Crystal & Symmetry & Method & Remark & Result \\
\hline
CaAu6Zn6 & Immm & r²SCAN & - & shear modulus of elasticity 25.2 GPa; Young's modulus (Y) 70.1 GPa; transverse contraction ratio 0.39; mass density 12.4 g/cm3; bulk modulus B 107 GPa; universal anisotropy 1.2 \\
Pt1 Sc1 Zn11 & #12 & r²SCAN & - & Sc 3d contribution to N(EF) in states per eV per Sc atom 1.28; Pt 5d contribution to N(EF) in states per eV per Pt atom 0.29; Zn 3d contribution to N(EF) in states per eV per Zn atom 0.009 \\
Pt3 Sr1 & #166 & r²SCAN & - & bulk modulus B0 150 GPa \\
KC6OF5·2H2O & #15 & r²SCAN+rVV10 & - & me* (10° from [100]) 0.63 m₀; electron m* at 10° relative to the a–b plane normal 0.76 m₀; electron effective mass along b 0.90 m₀ \\
Al1 Ir1 O6 Y1 & #163 & r²SCAN & - & Weiss constant θ -337 K \\
CaGe(BO3)2 & C2/c & r²SCAN & - & energy above the convex hull 54 meV/atom; energy of cohesion 6.09 eV per atom; mass density 3.76 g/cm3 \\
Cs3 Ga1 Ge2 O7 & #15 & r²SCAN & - & electric field gradient (EFG) Vzz at gallium nuclei -0.47 ×10²¹ V/m²; electric field gradient asymmetry η at the gallium nucleus 0.13; absolute value of eQV_zz/h at the gallium nucleus 1.95 MHz; highest NQR transition frequency for Ga 0.978 MHz; electric field gradient (EFG) Vzz at germanium nuclei -9.20 ×10²¹ V/m²; electric field gradient asymmetry η at the germanium nucleus 0.49 \\
Ag4SeS & I41md & r²SCAN+rVV10 & - & occupation n_4d per Ag atom 9.8; occupied Ag 4d band centre relative to the VBM -4.02 eV; occupation n_4p per Se atom 4.9; occupied Se 4p band centre relative to the VBM -3.27 eV; occupation n_3p per S atom 4.9; occupied S 3p band centre relative to the VBM -3.12 eV \\
Sc3GaO & C2/c & r²SCAN & metallic, and in good metals electrons carry most of the heat & B/G 1.96; longitudinal sound velocity 6.05 km s⁻¹; speed of sound (transverse waves) 3.33 km s⁻¹; Debye velocity 3.72 km s⁻¹; Debye temperature TD 424 K; glass limit of κ_lat 1.0 W/(m K) \\
kagome Fe3Sn2 & R-3m & r²SCAN & - & N(EF) 0.53 per eV per atom \\
Hf1 Rh4 Sc3 & #166 & r²SCAN & - & hyperbolic bandwidth 0.00 eV; average interband ε₂ between 800 and 2500 nm 24 \\
Al1 Ga1 In1 Sb3 & #44 & r²SCAN+rVV10 & - & shortest Ga–Sb distance 2.66 Å; shortest Al–Sb distance 2.67 Å; shortest In–Sb distance 2.79 Å \\
Ge1 K4 Sn1 Zn2 & #38 & r²SCAN & - & effective mass of electrons 0.75 m₀ \\
Y4PSe2 & R-3m & r²SCAN+rVV10 & - & largest magnetic moment from the spin density integrated over an atomic sphere 0.23 Bohr magnetons \\
Nb4 Te8 Ti1 & #194 & HSE06 & - & maximum magnitude of the atomic-sphere moment μ(Ti) 0.88 Bohr magnetons \\
RbNaCeBr6 & P-31c & HSE06 & - & calculated smallest direct gap 2.69 eV; calculated fundamental gap including spin–orbit effects 2.46 eV; calculated direct gap Eg,dir with spin-orbit coupling included 2.46 eV \\
Ba3 Pt2 Zn2 & #71 & r²SCAN & - & volume per atom 29.0 Å^3/atom \\
Al1 Ca8 Ga2 & #71 & r²SCAN & - & calculated band-gap energy 0.00 eV \\
Ag2 Ge2 Sm1 & #139 & r²SCAN & - & N(EF) 0.20 per eV per atom \\
S5 Ta3 & #1 & r²SCAN & - & Ta 5d contribution to N(EF) in states per eV per Ta atom 0.11; S 3p contribution to N(EF) in states per eV per S atom 0.018 \\
Au1 La1 Sn1 & #186 & r²SCAN & - & Im ε_inter at ħω = 3 eV 12; Im ε_inter at ħω = 5 eV 9.5 \\
Cu1 Rh1 Sb2 Sr1 & #129 & r²SCAN & - & formation energy -0.60 eV per atom \\
Al2 Co1 Cu1 Ir2 Zr2 & #115 & r²SCAN & - & formation energy -0.76 eV per atom \\
Mg1 N1 Sn1 & #12 & r²SCAN+rVV10 & - & Im ε_inter at ħω = 3 eV 4.0; Im ε_inter at ħω = 5 eV 6.5 \\